When gaseous AuMe3(CO) is calculated with ωB97M-V//PBE0-D3(BJ), the spin multiplicity of the ground state is 1. We ran ωB97M-V//ωB97X-D3(BJ) on gaseous WH4 (name: tungsten tetrahydride) and found that its ground-state multiplicity is 3.